With BLYP, we obtain for Si substituting for C in Ti3PtC2 in P63/mmc (1 in 16) a mean density of states in a window of roughly ±0.4 eV centred on EF of 0.590 states/eV per atom.
Calculations on Co₅Si₃ in P6₃/mcm with DFT (PBEsol) yield a mean density of states in a window of roughly ±0.4 eV centred on EF of 0.970 states/eV per atom, a spin polarization near EF of -42.88 % and a largest on-site spin moment of 0.752 μB.